Computed values

orthorhombic Mn₃FeHg₂Al₂ [Fmmm], at the lattice parameters of Mn₃FeZn₂Al₂ by PBEsol -> K0 248 GPa
monoclinic Pb₂Sn₂AsSb₃ [C2/m] by PET-OMAD-S (machine-learned potential) -> K0 54 GPa